Calculations on an O atom (bonded to 2 Ga and 1 Zn; 3.92 Å from the defect) at interstitial H (charge +1; as a hydroxyl; nearest metals Zn at 2.4 Å, Zn at 2.4 Å, Ga at 2.7 Å, In at 2.9 Å and Zn at 3.4 Å) in amorphous InGaZnO4 of low density (4.75 g/cm³) with r²SCAN (remark: such values missed their lab check; a learned potential made the glass) yield a quadrupole coupling C_Q of ¹⁷O of 5.49 MHz and a field-gradient asymmetry η of 0.51. Calculations on an O atom (bonded to 2 In and 2 Zn; to 3 In and 1 Zn without the defect; 2.39 Å from the defect) at an O vacancy (charge 0; the missing O was bonded to 1 In and 3 Zn; nearest metals Zn at 1.5 Å, Zn at 1.7 Å, Zn at 1.7 Å, Zn at 2.7 Å and In at 3.0 Å) in amorphous In-Zn mixed oxide with a molar In-to-Zn ratio of 1:1 with r²SCAN (remark: such values missed their lab check; a learned potential made the glass; it may ionize in a larger cell; includes a lasting rearrangement of the glass) yield a quadrupole coupling C_Q of ¹⁷O of -2.43 MHz and a field-gradient asymmetry η of 0.44. Calculations on an O atom (bonded to 2 In and 2 Zn; 3.76 Å from the defect) at interstitial H (charge +1; as a hydroxyl; nearest metals Zn at 2.3 Å, Zn at 2.4 Å, Zn at 2.4 Å, Zn at 2.5 Å and Zn at 2.9 Å) in amorphous In-Zn mixed oxide with a molar In-to-Zn ratio of 1:5 with HSE06 on r²SCAN geometries (remark: such values missed their lab check; a learned potential made the glass; includes a lasting rearrangement of the glass) yield a quadrupole coupling C_Q of ¹⁷O of -2.73 MHz. With LAK on r²SCAN geometries, we obtain for an O atom (bonded to 1 In and 3 Zn; to 1 In and 4 Zn without the defect; 3.22 Å from the defect) at an O vacancy holding one H (charge -1; as H on metal; the missing O was bonded to 1 In and 3 Zn; nearest metals Zn at 1.5 Å, Zn at 1.7 Å, Zn at 1.8 Å, Zn at 2.6 Å and Zn at 2.9 Å) in amorphous In-Zn oxide (In:Zn = 1:3) (remark: such values missed their lab check; a learned potential made the glass; metals trap two of the electrons, and in HSE06 such forms are almost never as stable as charge +1) a quadrupole coupling C_Q of ¹⁷O of -3.28 MHz. Calculations on an O atom (bonded to 2 In, 1 Ga and 1 Zn; 3.61 Å from the defect) at an O vacancy holding one H (charge -1; as H on metal; the missing O was bonded to 2 In and 1 Ga; nearest metals Ga at 1.6 Å, In at 1.9 Å, In at 2.3 Å, In at 3.2 Å and Zn at 3.3 Å) in amorphous In-Ga-Zn oxide (In:Ga:Zn = 1:2:1) with r²SCAN (remark: such values missed their lab check; a learned potential made the glass; metals trap two of the electrons, and in HSE06 such forms are almost never as stable as charge +1) yield a quadrupole coupling C_Q of ¹⁷O of 1.54 MHz and a field-gradient asymmetry η of 0.84. Calculations on an O atom (bonded to 2 In and 1 Zn at 2.05 to 2.20 Å) in amorphous In-Ga-Zn oxide (In:Ga:Zn = 3:1:2) (defect-free, quenched sample 2) with r²SCAN with semicore states (remark: such values missed their lab check; a learned potential made the glass) yield a quadrupole coupling C_Q of ¹⁷O of 3.23 MHz. Calculations on an O atom (bonded to 3 In at 2.03 to 2.13 Å) (the 2nd highest in coupling of 3 such) in In2O3 (amorphous) (defect-free, quenched sample 4) with HSE06 on r²SCAN geometries (remark: such values missed their lab check; a learned potential made the glass) yield a quadrupole coupling C_Q of ¹⁷O of 5.34 MHz. With r²SCAN with semicore states, we obtain for an O atom (bonded to 1 In, 1 Ga and 1 Zn at 1.83 to 2.13 Å) in a-In–Ga–Zn–O with cation ratio In:Ga:Zn = 2:2:1 (defect-free, quenched sample 5) (remark: such values missed their lab check; a learned potential made the glass) a quadrupole coupling C_Q of ¹⁷O of 3.91 MHz.